First-principles data

formula & case & functional & remark & result \\
\hline
gaseous Y(OH) & name: hydroxoyttrium & CCSD(T)//ωB97X-D3(BJ) & not checked against measurements & IP_vert 6.27 eV; adiabatic ionisation potential (AIP) 6.24 eV \\
gaseous CoMe & name: methylcobalt & ωB97M-V//ωB97X-D3(BJ) & not checked against measurements & IP_vert 7.63 eV; adiabatic ionisation potential (AIP) 7.62 eV; E(neutral) − E(anion) with both at the neutral equilibrium geometry 0.45 eV \\
gaseous AlCl(PH3) & name: chloro(phosphine)aluminium & CCSD(T)//ωB97X-D3(BJ) & not checked against measurements & IP_vert 8.47 eV; adiabatic ionisation potential (AIP) 7.61 eV; electron affinity E(optimized neutral) − E(optimized anion) 0.19 eV; anion vertical electron detachment energy (VEDE) 0.55 eV \\
gaseous Sn(O)Me & name: methyloxotin & CCSD(T)//ωB97X-D3(BJ) & not checked against measurements & IP_vert 8.96 eV; IE_ad (rearranged cation structure) 5.35 eV; E(neutral) − E(anion) with both at the neutral equilibrium geometry 2.32 eV; electron affinity E(optimized neutral) − E(optimized anion) 2.40 eV; anion vertical electron detachment energy (VEDE) 2.38 eV \\
gaseous HfCp(OH) & name: (cyclopentadienyl)(hydroxo)hafnium & r2SCAN-D4//ωB97X-D3(BJ) & not checked against measurements & IP_vert 6.42 eV; adiabatic ionisation potential (AIP) 5.94 eV; E(neutral) − E(anion) with both at the neutral equilibrium geometry 0.30 eV; electron affinity E(optimized neutral) − E(optimized anion) 0.31 eV; anion vertical electron detachment energy (VEDE) 0.29 eV \\
gaseous Bi(NH2)3 & name: triamidobismuth & r2SCAN-D4//ωB97X-D3(BJ) & not checked against measurements & IP_vert 7.98 eV; adiabatic ionisation potential (AIP) 7.83 eV \\
gaseous SnHI2 & name: hydridodiiodotin & CCSD(T)//ωB97X-D3(BJ) & not checked against measurements & IP_vert 8.16 eV; adiabatic ionisation potential (AIP) 7.56 eV; electron affinity E(optimized neutral) − E(optimized anion) 3.36 eV \\
gaseous NiClBr & name: bromochloronickel & r2SCAN-D4//ωB97X-D3(BJ) & not checked against measurements & IP_vert 10.40 eV; electron affinity E(optimized neutral) − E(optimized anion) 2.65 eV \\
gaseous Ru(dmpd) & name: (2,4-dimethylpentadienyl)ruthenium & B2GP-PLYP-D3(BJ)//ωB97X-D3(BJ) & not checked against measurements & IP_vert 5.64 eV; adiabatic ionisation potential (AIP) 5.45 eV; E(neutral) − E(anion) with both at the neutral equilibrium geometry 0.38 eV; electron affinity E(optimized neutral) − E(optimized anion) 0.62 eV; anion vertical electron detachment energy (VEDE) 0.70 eV \\
gaseous SbClBr2 & name: dibromochloroantimony & B2GP-PLYP-D3(BJ)//ωB97X-D3(BJ) & not checked against measurements & IP_vert 10.06 eV; adiabatic ionisation potential (AIP) 9.91 eV; electron affinity E(optimized neutral) − E(optimized anion) 1.98 eV; anion vertical electron detachment energy (VEDE) 3.59 eV \\
gaseous Hf(OiPr)2 & name: diisopropoxohafnium & r2SCAN-D4//ωB97X-D3(BJ) & not checked against measurements & IP_vert 6.07 eV; adiabatic ionisation potential (AIP) 5.54 eV; electron affinity E(optimized neutral) − E(optimized anion) 0.47 eV; anion vertical electron detachment energy (VEDE) 0.81 eV \\
gaseous GaMe3(PMe3) & name: trimethyl(trimethylphosphine)gallium & B2GP-PLYP-D3(BJ)//ωB97X-D3(BJ) & not checked against measurements & IP_vert 8.52 eV; adiabatic ionisation potential (AIP) 7.41 eV \\
gaseous Ti(SiMe3)Cl3 & name: trichloro(trimethylsilyl)titanium & r2SCAN-D4//ωB97X-D3(BJ) & not checked against measurements & IP_vert 8.27 eV; IE_ad (rearranged cation structure) 7.02 eV; E(neutral) − E(anion) with both at the neutral equilibrium geometry 1.45 eV; electron affinity E(optimized neutral) − E(optimized anion) 2.08 eV; anion vertical electron detachment energy (VEDE) 2.38 eV \\
gaseous Sn(allyl)Cl3 & name: (allyl)trichlorotin & ωB97M-V//ωB97X-D3(BJ) & not checked against measurements & IP_vert 9.68 eV; IE_ad (rearranged cation structure) 9.03 eV; E(neutral) − E(anion) with both at the neutral equilibrium geometry 0.39 eV; adiabatic electron affinity for forming the anion as weakly bound fragments 2.03 eV \\
gaseous As(OMe)3 & name: trimethoxyarsine & r2SCAN-D4//ωB97X-D3(BJ) & not checked against measurements & IP_vert 9.16 eV; adiabatic ionisation potential (AIP) 8.68 eV \\
gaseous SF2Br & name: bromodifluorosulfur & PBE0-D3(BJ)//ωB97X-D3(BJ) & not checked against measurements & IP_vert 10.48 eV; E(neutral) − E(anion) with both at the neutral equilibrium geometry 2.41 eV; electron affinity E(optimized neutral) − E(optimized anion) 3.41 eV; anion vertical electron detachment energy (VEDE) 3.83 eV \\
gaseous GaH3(NH3) & name: amminetrihydridogallium & CCSD(T)//ωB97X-D3(BJ) & not checked against measurements & IP_vert 10.07 eV; adiabatic ionization potential (cation consists of loosely bound fragments) 8.65 eV \\
gaseous AuMe(C2H4) & name: (ethylene)(methyl)gold & r2SCAN-D4//ωB97X-D3(BJ) & not checked against measurements & IP_vert 8.75 eV; adiabatic ionisation potential (AIP) 8.54 eV; electron affinity E(optimized neutral) − E(optimized anion) 0.23 eV; anion vertical electron detachment energy (VEDE) 1.37 eV \\
gaseous PF5 & name: phosphorus pentafluoride & B2GP-PLYP-D3(BJ)//ωB97X-D3(BJ) & - & IP_vert 15.51 eV \\
gaseous BCl2(OSiH3) & name: dichloro(siloxy)borane & ωB97M-V//ωB97X-D3(BJ) & not checked against measurements & IP_vert 11.53 eV; adiabatic ionisation potential (AIP) 10.68 eV \\
gaseous SiI(NMe2)3 & name: tris(dimethylamino)iodosilane & B2GP-PLYP-D3(BJ)//ωB97X-D3(BJ) & not checked against measurements & IP_vert 8.18 eV; adiabatic ionisation potential (AIP) 7.50 eV \\
gaseous CH2FCF3 & name: 1,1,1,2-tetrafluoroethane & r2SCAN-D4//ωB97X-D3(BJ) & this method's mean absolute error is over its lab check's limit & IP_vert 12.69 eV \\
gaseous SiH(OH)2 & name: hydridodihydroxosilicon & CCSD(T)//ωB97X-D3(BJ) & not checked against measurements & IP_vert 8.13 eV; adiabatic ionisation potential (AIP) 6.82 eV; E(neutral) − E(anion) with both at the neutral equilibrium geometry 0.48 eV; electron affinity E(optimized neutral) − E(optimized anion) 1.14 eV; anion vertical electron detachment energy (VEDE) 1.89 eV \\
gaseous TaCl(OEt) & name: chloro(ethoxo)tantalum & r2SCAN-D4//ωB97X-D3(BJ) & not checked against measurements; a ground state's spin is unsure & IP_vert 7.26 eV; adiabatic ionisation potential (AIP) 6.96 eV; E(neutral) − E(anion) with both at the neutral equilibrium geometry 0.55 eV; electron affinity E(optimized neutral) − E(optimized anion) 0.61 eV; anion vertical electron detachment energy (VEDE) 0.82 eV \\